DFT results

Calculations on the ScAgIn(112̄1) surface [P6̄2m] with r2SCAN meta-GGA yield a surface energy of 1.1 J/m^2.
With r2SCAN meta-GGA, we obtain for the Cu₈HfSn₃S₁₂(1̄11) surface [P1] (remark: may be polar) a surface energy of 0.4 J/m^2.
With r2SCAN meta-GGA, we obtain for the Ta₂NbPt₃(001) surface [Pmma] a surface energy of 2.5 J/m^2.
Calculations on the wurtz-stannite Cu₂CdSiSe₄(010) surface with r2SCAN meta-GGA yield a surface energy of 0.2 J/m^2.
With r2SCAN meta-GGA, we obtain for the TbNb₂N₄(110) surface [Cmcm] a surface energy of 1.5 J/m^2.
Calculations on the Tl₂Cu₂SnTe₄(100) surface [Fmm2] with r2SCAN meta-GGA yield a surface energy of 0.2 J/m^2.
Calculations on the ordered Hg₀.₂Cd₀.₈O(310) surface [I4/m] with r2SCAN meta-GGA yield a surface energy of 0.6 J/m^2.
With r2SCAN meta-GGA, we obtain for the pyrite-type CdSe₂(201) surface [Pa3̄] a surface energy of 0.4 J/m^2.
With DFT (PBEsol), we obtain for the CrTa₁₁N₁₂(101̄0) surface [R32] a surface energy of 3.1 J/m^2.
With r2SCAN+rVV10, we obtain for the SrAl₄O₇(001) surface [C2/c] a surface energy of 1.6 J/m^2.
Calculations on the Sb₂AsTe(101̄4) surface [R3̄m] with r2SCAN+rVV10 yield a surface energy of 0.4 J/m^2.
With r2SCAN meta-GGA, we obtain for the La₂GeS(001) surface [I4₁/amd] a surface energy of 0.6 J/m^2.
Calculations on the ScTaN₂(202̄1) surface [P6₃/mmc] with r2SCAN meta-GGA yield a surface energy of 2.5 J/m^2.
Calculations on the Ba₈Sr₈Ti₁₅SiO₄₈(110) surface [I4mm] with r2SCAN meta-GGA yield a surface energy of 1.2 J/m^2.
With r2SCAN meta-GGA, we obtain for the Co₃P(110) surface [I4̄] a surface energy of 1.4 J/m^2.
Calculations on the Sr₈Al₁₂O₂₄TeSe(110) surface [P4̄3m] with r2SCAN meta-GGA yield a surface energy of 1.2 J/m^2.